Simulation summary

HSE06 predicts that a (100)-oriented surface of PtFr$_2$H$_2$ (I4/mmm) (film thickness 4.4 Å) has an IP of 2.80 eV.
PET-OMAD-S (machine-learned potential) gives RuHf$_2$Si$_2$ (C2/m) a lowest ω$_{opt}$(Γ) (< 0 if imaginary) of 90.68 cm^-1.